{"compound": "bare TiN(100)", "system": "reaction MoCl5 → MoCl4* + Cl* at a full inhibitor layer of benzenethiol (bound by PhSH → C6H5S* + ½ H2; 2.8 per nm²), 1.78 nm² cell, gas at 10 Pa", "method": "transition-state theory on optB88-vdW//r2SCAN+rVV10", "remark": "not checked against measurements; a lower path may exist; from a constrained structure, not a true saddle; the inhibitors move aside, over an unknown barrier; the rate leaves out the wait in a deeper state, so may be far too fast; the top may be a constrained point on the way into the layer; with estimated vibrations", "Arrhenius activation energy of the surface reaction starting from the adsorbed state at 400 °C [eV]": 2.09, "log k (base 10, k in s⁻¹) for the surface reaction from the adsorbed state at 400 °C": -1.1, "log10 of the backward rate constant (s⁻¹) at 400 °C": -1.3, "log10 of the reactive sticking coefficient at 400 °C": -0.4}
{"compound": "OH-terminated amorphous SiO2 (4.1 OH nm⁻²)", "system": "reaction OH* + Si(OH)(OtBu)3 → C12H27O4Si* + H2O (Si(OH)(OtBu)3 = tris(tert-butoxy)(hydroxy)silane) at a full inhibitor layer of (dimethylamino)trimethylsilane (bound by SiMe3(NMe2) + H* → SiC3H9* + C2H7N; 2.8 per nm²), 1.45 nm² cell, gas at 10 Pa", "method": "transition-state theory on optB88-vdW//r2SCAN+rVV10", "remark": "not checked against measurements; one patch of a glass that a learned potential made; the slab has a lower form; with estimated vibrations", "Arrhenius activation energy of the surface reaction starting from the adsorbed state at 250 °C [eV]": 2.76, "log k (base 10, k in s⁻¹) for the surface reaction from the adsorbed state at 250 °C": -14.1, "log10 of the reactive sticking coefficient at 250 °C": -24.8}
{"compound": "bare W(110) slab", "system": "reaction [C4H10O3Si]H* + Hf(NMe2)4 → [C4H10O3Si]Hf(NMe2)3* + HNMe2 (Hf(NMe2)4 = tetrakis(dimethylamido)hafnium) at a full inhibitor layer of butyltrihydroxysilane (bound by Si(nBu)(OH)3 → SiC4H11O3* + ½ H2; 5.4 per nm²), less one molecule per cell,, 1.48 nm² cell, gas at 10 Pa", "method": "transition-state theory on rev-vdW-DF2//r2SCAN+rVV10", "remark": "not checked against measurements; the reference layer relaxed to a lower form; with estimated vibrations", "Arrhenius activation energy of the surface reaction starting from the adsorbed state at 250 °C [eV]": 1.38, "log k (base 10, k in s⁻¹) for the surface reaction from the adsorbed state at 250 °C": -4.8, "log10 of the backward rate constant (s⁻¹) at 250 °C": 9.0, "log10 of the reactive sticking coefficient at 250 °C": -19.8}
{"compound": "bare Cu(111) slab", "system": "reaction C5H7N2* + H2 → IMe + H* at a full inhibitor layer of 1,3-dimethylimidazol-2-ylidene (bound by IMe → C5H7N2* + ½ H2; 3.4 per nm²), 1.48 nm² cell, gas at 10 Pa", "method": "transition-state theory on rev-vdW-DF2//r2SCAN+rVV10", "remark": "r2SCAN+rVV10 missed its lab check on layers' densities and losses; a higher saddle may lie on the way", "Arrhenius activation energy of the surface reaction starting from the adsorbed state at 250 °C [eV]": 0.85, "log k (base 10, k in s⁻¹) for the surface reaction from the adsorbed state at 250 °C": 2.2, "log10 of the backward rate constant (s⁻¹) at 250 °C": -0.5, "log10 of the reactive sticking coefficient at 250 °C": -10.3}
{"compound": "OH-terminated amorphous HfO2 (6.7 OH nm⁻²)", "system": "reaction [C8H17O3P]H* + HfCp(NMe2)3 → [C8H17O3P]Hf(C5H5)(NMe2)2* + HNMe2 (HfCp(NMe2)3 = (cyclopentadienyl)tris(dimethylamido)hafnium) at a full inhibitor layer of octylphosphonic acid (bound by OctPO3H2 + OH* → PC8H17O3* + H* + H2O; 5.0 per nm²), 1.19 nm² cell, gas at 10 Pa", "method": "transition-state theory on ωB97M-V//r2SCAN+rVV10", "remark": "not checked against measurements; from a constrained structure, not a true saddle; one patch of a glass that a learned potential made; the reference layer relaxed to a lower form; with estimated vibrations", "Arrhenius activation energy of the surface reaction starting from the adsorbed state at 250 °C [eV]": 7.02, "log k (base 10, k in s⁻¹) for the surface reaction from the adsorbed state at 250 °C": -59.5, "log10 of the reactive sticking coefficient at 250 °C": -72.7}
{"compound": "bare Ru(0001)", "system": "reaction [C4H10O3Si]H* + Hf(NMe2)4 → [C4H10O3Si]Hf(NMe2)3* + HNMe2 (Hf(NMe2)4 = tetrakis(dimethylamido)hafnium) at a full inhibitor layer of butyltrihydroxysilane (bound by Si(nBu)(OH)3 → SiC4H11O3* + ½ H2; 5.1 per nm²), less one molecule per cell,, 1.57 nm² cell, gas at 10 Pa", "method": "transition-state theory on r2SCAN+rVV10", "remark": "not checked against measurements; the reference layer relaxed to a lower form; with estimated vibrations", "Arrhenius activation energy of the surface reaction starting from the adsorbed state at 250 °C [eV]": 0.88, "log10 of the pre-exponential factor for the reaction from the adsorbed state in s⁻¹ at 250 °C": 8.6, "log k (base 10, k in s⁻¹) for the surface reaction from the adsorbed state at 250 °C": 0.1, "log10 of the reactive sticking coefficient at 250 °C": -14.0}
{"compound": "amorphous Si3N4 film surface with NH2 and NH site densities of 4.3 and 4.3 nm⁻², respectively", "system": "reaction [C2H4S2]H* + Hf(NMe2)4 → [C2H4S2]Hf(NMe2)3* + HNMe2 (Hf(NMe2)4 = tetrakis(dimethylamido)hafnium) at a full inhibitor layer of 1,2-ethanedithiol (bound by ethanedithiol + NH2* → C2H5S2* + NH3; 3.4 per nm²), 1.16 nm² cell, gas at 10 Pa", "method": "transition-state theory on optB88-vdW//r2SCAN+rVV10", "remark": "not checked against measurements; its edge-sharing tetrahedra may be unusually reactive; one patch of a glass that a learned potential made; the reference layer relaxed to a lower form; the slab has a lower form; the top may be a constrained point on the way into the layer; with estimated vibrations", "Arrhenius activation energy of the surface reaction starting from the adsorbed state at 250 °C [eV]": 0.21, "log k (base 10, k in s⁻¹) for the surface reaction from the adsorbed state at 250 °C": 11.0, "log10 of the backward rate constant (s⁻¹) at 250 °C": 5.7, "log10 of the reactive sticking coefficient at 250 °C": -0.1}
{"compound": "Si(110):H with one Si–H bond per top-layer atom", "system": "reaction Ge2H6 → GeH2(GeH3)* + H* (opening one of the surface's Si-Si bonds), 1.25 nm² cell, gas at 10 Pa", "method": "transition-state theory on rev-vdW-DF2//r2SCAN+rVV10", "remark": "this method missed its lab check on sticking probabilities; a higher saddle may lie on the way; other bonds change too", "Arrhenius activation energy of the surface reaction starting from the adsorbed state at 250 °C [eV]": 2.19, "log k (base 10, k in s⁻¹) for the surface reaction from the adsorbed state at 250 °C": -9.2, "log10 of the backward rate constant (s⁻¹) at 250 °C": 0.1, "log10(r_fwd / s⁻¹) per site at 250 °C, reverse reaction neglected": -18.8}
{"compound": "Mo(110) + (2×1)-O(3-fold hollow) at θ = 1/2", "system": "reaction Hf(NMe2)4 → C8H23HfN4* + H* (by C-H scission, on the surface's metal atoms; Hf(NMe2)4 = tetrakis(dimethylamido)hafnium) at a full inhibitor layer of aniline (bound by aniline → C6H6N* + ½ H2; 3.9 per nm²), less one molecule per cell,, 1.82 nm² cell, gas at 10 Pa", "method": "transition-state theory on optB88-vdW//r2SCAN+rVV10", "remark": "not checked against measurements; with estimated vibrations", "Arrhenius activation energy of the surface reaction starting from the adsorbed state at 250 °C [eV]": 0.58, "log k (base 10, k in s⁻¹) for the surface reaction from the adsorbed state at 250 °C": 2.2, "log10 of the backward rate constant (s⁻¹) at 250 °C": 10.0, "log10 of the reactive sticking coefficient at 250 °C": -7.2}
{"compound": "amorphous WO3 with 4.1 OH per nm² (a model of tungsten's native oxide), carrying the product of MoO2(acac)2 → MoO2(acac)* + acac*", "system": "reaction MoO2(acac)* + H2 → MoHO2* + Hacac, 1.46 nm² cell, gas at 10 Pa", "method": "transition-state theory on HSE06-D3(BJ)//r2SCAN+rVV10", "remark": "not checked against measurements; one patch of a glass that a learned potential made; the precursor's own reaction is doubtful", "Arrhenius activation energy of the surface reaction starting from the adsorbed state at 250 °C [eV]": 1.05, "log k (base 10, k in s⁻¹) for the surface reaction from the adsorbed state at 250 °C": 0.0, "log10 of the backward rate constant (s⁻¹) at 250 °C": 11.3, "log10 of the reactive sticking coefficient at 250 °C": -12.7}
{"compound": "OH-terminated amorphous Al2O3 (7.2 OH nm⁻²)", "system": "reaction O-H* + Ru(dmpd)2 → O-Ru(dmpd)* + Hdmpd (Ru(dmpd)2 = bis(2,4-dimethylpentadienyl)ruthenium), 2.22 nm² cell, gas at 10 Pa", "method": "transition-state theory on r2SCAN+rVV10", "remark": "this method missed its lab check on sticking probabilities; a lower path may exist; one patch of a glass that a learned potential made; the saddle may be that of another motion; the slab has a lower form", "Arrhenius activation energy of the surface reaction starting from the adsorbed state at 250 °C [eV]": 1.26, "log10 of the pre-exponential factor for the reaction from the adsorbed state in s⁻¹ at 250 °C": 11.9, "log k (base 10, k in s⁻¹) for the surface reaction from the adsorbed state at 250 °C": -0.2, "log10 of the backward rate constant (s⁻¹) at 250 °C": 8.1, "log10 of the reactive sticking coefficient at 250 °C": -8.0}
{"compound": "hydroxylated m-ZrO2(-111) with 4.5 bridging OH/nm²", "system": "reaction O-H* + Zr(NMe2)4 → O-Zr(NMe2)3* + HNMe2 (Zr(NMe2)4 = tetrakis(dimethylamido)zirconium) at a full inhibitor layer of acetylacetone (enol) (bound by Hacac + OH* → C5H7O2* + H2O; 3.0 per nm²), 1.33 nm² cell, gas at 10 Pa", "method": "transition-state theory on ωB97M-V//r2SCAN+rVV10", "remark": "not checked against measurements; the inhibitors move aside, over an unknown barrier; with estimated vibrations", "Arrhenius activation energy of the surface reaction starting from the adsorbed state at 250 °C [eV]": 2.62, "log k (base 10, k in s⁻¹) for the surface reaction from the adsorbed state at 250 °C": -18.4, "log10 of the backward rate constant (s⁻¹) at 250 °C": 11.8, "log10 of the reactive sticking coefficient at 250 °C": -31.2}